First-principles data

Within RPBE//r²SCAN+rVV10, the reaction 1/2 O2(g) → O(surface) on palladium (111) surface, bare before adsorption, with 5.1 × 10¹⁴ O atoms/cm² adsorbed (0.79 nm² cell) (remark: r2SCAN+rVV10 missed its lab check; a rebuilt layer, which a real surface needn't reach; its electronic state is in doubt; r2SCAN+rVV10's magnetism here may be an artefact) is found to have a mean reaction energy (from zero up to this coverage) of -0.75 eV and a mean reaction energy (from 3.8 per nm² up to this coverage) of -0.37 eV.
Within RPBE//r²SCAN+rVV10, the reaction 1/2 O2(g) → O(surface) on Ge(100)-(2×1) with singly H-capped dimer atoms and 1.6 O/nm² adsorbed (1.28 nm² cell) (remark: r2SCAN+rVV10 missed its lab check on metals; a rebuilt layer, which a real surface needn't reach) is found to have a mean reaction energy (from zero up to this coverage) of -2.24 eV and a mean reaction energy (from 0.8 per nm² up to this coverage) of -2.26 eV.
The reaction 1/2 I2(g) → I(surface) on initially bare Ru(10-10), after adsorbing 4.4 I per nm² (0.92 nm² cell) was studied in RPBE//r²SCAN+rVV10 (remark: r2SCAN+rVV10 missed its lab check; r2SCAN+rVV10's magnetism here may be an artefact), where its mean reaction energy (from zero up to this coverage) equals -1.90 eV and its mean reaction energy (from 2.2 per nm² up to this coverage) equals -1.91 eV.
The reaction HCl(g) → HCl(surface, split or whole) on 3.7 HCl nm⁻² on initially bare 4H-SiC(11-20) (1.07 nm² cell) was studied in rev-vdW-DF2//r²SCAN+rVV10 (remark: r2SCAN+rVV10 missed its lab check on metals), where its mean reaction energy (from zero up to this coverage) equals -3.39 eV and its mean reaction energy (from 0.9 per nm² up to this coverage) equals -3.43 eV.
The reaction HCl(g) → HCl(surface, split or whole) on α-quartz SiO2(10-10) with 7.6 vicinal silanols per nm², after adsorbing 4.6 HCl per nm² (1.31 nm² cell) was studied in RPBE//r²SCAN+rVV10 (remark: not checked against measurements), where its mean reaction energy (from zero up to this coverage) equals -0.02 eV and its mean reaction energy (from 3.1 per nm² up to this coverage) equals -0.08 eV.
Within RPBE//r²SCAN+rVV10, the reaction 1/2 F2(g) → F(surface) on rearranged form of bare C54-TiSi2(001), after adsorbing 7.7 F per nm² (1.57 nm² cell) (remark: not checked against measurements; a rebuilt layer, which a real surface needn't reach) is found to have a mean reaction energy (from zero up to this coverage) of -3.87 eV and a mean reaction energy (from 5.1 per nm² up to this coverage) of -3.25 eV.
Within RPBE//r²SCAN+rVV10, the reaction 1/2 F2(g) → F(surface) on tungsten (100) surface, bare before adsorption, with 20.0 × 10¹⁴ F atoms/cm² adsorbed (0.80 nm² cell) (remark: r2SCAN+rVV10 missed its lab check; a rebuilt layer, which a real surface needn't reach; r2SCAN+rVV10's magnetism here may be an artefact) is found to have a mean reaction energy (from zero up to this coverage) of -3.50 eV and a mean reaction energy (from 15.0 per nm² up to this coverage) of -2.63 eV.
Within rev-vdW-DF2//r²SCAN+rVV10, the reaction NH3(g) → N(surface) + 3/2 H2(g) on silver (111) surface, bare before adsorption, with 10.4 × 10¹⁴ N atoms/cm² adsorbed (0.86 nm² cell) (remark: r2SCAN+rVV10 missed its lab check; a rebuilt layer, which a real surface needn't reach) is found to have a mean reaction energy (from zero up to this coverage) of 3.38 eV.
Within RPBE//r²SCAN+rVV10, the reaction S(g) → S(surface) on S/Si(100), coverage 10.2 S nm⁻², adsorbed on the clean p(2×2) buckled-dimer reconstruction (1.18 nm² cell) (remark: r2SCAN+rVV10 missed its lab check on metals; a rebuilt layer, which a real surface needn't reach) is found to have a mean reaction energy (from zero up to this coverage) of -4.09 eV.
Within RPBE//r²SCAN+rVV10, the reaction Br(g) → Br(surface) on iridium (100) surface, bare before adsorption, with 0.9 × 10¹⁴ Br atoms/cm² adsorbed (1.18 nm² cell) (remark: r2SCAN+rVV10 missed its lab check) is found to have a mean reaction energy (from zero up to this coverage) of -2.58 eV.
Within r²SCAN+rVV10, the reaction HCl(g) → HCl(surface, split or whole) on GaN(10-10) carrying 8.1 × 10¹⁴ HCl cm⁻² on a termination of one OH per top Ga and one H per top N (0.99 nm² cell) (remark: not checked against measurements; a rebuilt layer, which a real surface needn't reach) is found to have a mean reaction energy (from zero up to this coverage) of -1.12 eV and a mean reaction energy (from 6.1 per nm² up to this coverage) of -1.13 eV.
The reaction H(g) → H(surface) on diamond(111), with one H on each top C atom, after adsorbing 4.6 H per nm² (0.88 nm² cell) was studied in HSE06//r²SCAN+rVV10 (remark: r2SCAN+rVV10 missed its lab check on metals; a rebuilt layer, which a real surface needn't reach), where its mean reaction energy (from zero up to this coverage) equals -1.43 eV.
The reaction O(surface) + 2 HF(g) → 2 F(surface) + H2O(g) on fluorinated monoclinic ZrO2(001), with 7.5 bridging F per nm², after replacing 5.6 O per nm² by 2 F each (1.07 nm² cell) was studied in rev-vdW-DF2//r²SCAN+rVV10 (remark: not checked against measurements), where its mean reaction energy (from zero up to this coverage) equals -1.32 eV and its mean reaction energy (from 3.7 per nm² up to this coverage) equals -0.92 eV.